According to LDA, TiNbN2 (I41/amd) has an electronic DOS in a window of about ±0.2 eV centered on the Fermi energy of 0.458 states/eV per atom.

At the PBEsol level, La₄AlGa₃O₁₂ (#148) shows an enthalpy of mixing ΔH_mix from the R-3c end members LaGaO₃ and LaAlO₃ of 3.628 meV per atom.

At the r2SCAN level, Bi₂V₂O₇Cl (#1) (close dopant pair) shows an a of 6.795 Å, a lattice constant b of 7.167 Å, a unit-cell edge length c of 8.293 Å and a shortest Cl–Cl distance of 3.672 Å.

At the PW91 level, the pyrite-type osmium disulfide(001) surface (film thickness 11.3 Å) shows an EA of 4.60 eV.

At the PET-OMat-S (machine-learned potential) level, the MoGeSi(100) surface (#31) (film thickness 5.1 Å) shows a surface energy of 1.86 J/m2.

According to GFN1-xTB (tight binding), Si₄Ge₃C (#156) has a volume per atom of 20.0 A^3/atom.

According to PBE, Cl substituting for O in CsOs2O6 (I41/amd) (1 in 24) (remark: doubtful: it includes the strain energy of another functional's geometry) has a substitutional energy of 1.25 eV.

According to PBEsol, the NiAs-type BiNi(10-10) surface (#194) (film thickness 7.1 Å) has a mean distance to the closest neighbouring atom of 2.572 Å, an extent of the slab's atomic coordinates along the surface normal of 5.778 Å and a minimum interatomic distance of 2.489 Å.

According to AM05, the InGaAl₂N₄(11-20) surface (#156) (film thickness 4.9 Å) has an EA of 4.11 eV.

At the r²SCAN+rVV10 level, HfSnO₄ (#12) (remark: doubtful: it includes the strain energy of another functional's geometry) shows a formation energy from the elements of -2.92 eV/atom.

At the PBE level, a Ga substitutional on Ge (site 5 of 5) in Ge₅Si₇ (#1) (1/10 substitution) shows an a of 3.949 Å, a lattice constant b of 6.834 Å, a unit-cell edge length c of 10.51 Å, an average distance from the impurity site to the 4 nearest atoms of 2.431 Å and a lattice volume change on a per-atom basis of 0.313 %.

According to LDA, the (0001) surface of C40 NbSi2 (P6222) (4.4 Å film) (remark: doubtful: it includes the strain energy of another functional's geometry) has a surface energy of 2.48 J/m2.

At the PET-OMat-S (machine-learned potential) level, Na2HfWO6 (R-3) shows a volume per atom of 12.4 A^3/atom.

At the PBE level, a neutral vacancy on the Zn sublattice in ordered Mg₀.₇₅Zn₀.₂₅O (#221) (periodic cell with 32 atoms) shows a net spin magnetisation per cell of 1.934 μB and a maximum atom-resolved spin moment of 0.134 μB.

At the r²SCAN+rVV10 level, a neutral Al interstitial in Ta₆AlSiC₄ (#187) (periodic cell with 48 atoms) shows an electronic DOS in a window of about ±0.4 eV centered on the Fermi energy of 0.364 states/eV per atom.

According to PBEsol, the Ga₃P₂As(110) surface (#36) (film thickness 3.8 Å) has an ionization energy of 5.70 eV.

According to MACE-MPA-0 (machine-learned potential), Fe₅CoNi₂ (#35) has a Voigt–Reuss–Hill shear modulus of 60.68 GPa and an E_VRH of 165.0 GPa.

At the rVV10 level, SnPbSeTe (#160) shows an a of 4.484 Å and a unit-cell edge length c of 22.49 Å.

At the PBEsol level, ZrTiSi2O8 (Pm) (remark: doubtful) shows a hole effective mass (harmonic mean over directions) of 2.059 m_e.

According to PBE+D3(BJ), a neutral vacancy on the W sublattice in ordered W₀.₅Mo₀.₅S₂ (#160) (periodic cell with 24 atoms) (remark: doubtful: the moment doesn't fit the electron count, so bands are partly filled on this k-mesh) has a calculated occupied-unoccupied gap of 0.000 eV.

At the PBE level, the rocksalt niobium monocarbide(001) surface (film thickness 9.0 Å) shows a mean distance to the closest neighbouring atom of 2.142 Å, an extent of the slab's atomic coordinates along the surface normal of 6.789 Å and a minimum interatomic distance of 2.048 Å.

According to r²SCAN+D4, the (001) face of cesium iodide (CsI) (#225) (film thickness 11.7 Å) (remark: doubtful: it includes the strain energy of another functional's geometry) has a surface energy of 0.10 J/m2.

According to PBE, the WGeSi(100) surface (#107) (film thickness 8.1 Å) has an electronic DOS in a window of about ±0.2 eV centered on the Fermi energy of 0.544 states/eV per atom.

At the PBEsol level, Cs3Rb3Cl3IBr2 (Cmm2) shows an a of 5.815 Å, a lattice constant b of 17.48 Å, a unit-cell edge length c of 8.280 Å, a ρ of 4.137 g/cc, a mean distance to the closest neighbouring atom of 3.474 Å and a minimum interatomic distance of 3.407 Å.

At the LDA level, a sheet of 3R-TaS2 (R3m) (3 layers) shows an electronic DOS in a window of about ±0.2 eV centered on the Fermi energy of 0.740 states/eV per atom.

At the r2SCAN level, the B2 NiMn(110) surface (film thickness 8.3 Å) shows a net spin moment of 2.33 Bohr magnetons per atom.

At the PBE level, NbMoRu₆ (#123) (biaxially strained by +2% in the (001) plane) shows an electronic DOS in a window of about ±0.4 eV centered on the Fermi energy of 1.070 states/eV per atom.

At the AM05 level, a neutral Cr antisite on the Pt site in A15 Cr₃Pt (periodic cell with 32 atoms) shows an electronic DOS in a window of about ±0.4 eV centered on the Fermi energy of 1.266 states/eV per atom and a maximum atom-resolved spin moment of 0.001 μB.

At the PBE0@PBE level, the alpha-alane(11-20) surface (film thickness 9.0 Å) shows an EA of 3.94 eV.

At the PBEsol level, the (100) surface of Cs2PdI6 (I4/mmm) (4.6 Å film) shows an ionization energy of 5.62 eV.

According to PBE+D3(BJ), AgGaBr₄ (#12) has a minimum optical phonon frequency ω_min at the Γ point (imaginary modes negative) of 41.51 1/cm.

According to GLLB-SC, a (100)-oriented film of gallium(III) oxide (Ga₂O₃) (t ≈ 12 Å, outermost Ga atoms replaced with In) has a calculated band-gap energy of 4.17 eV.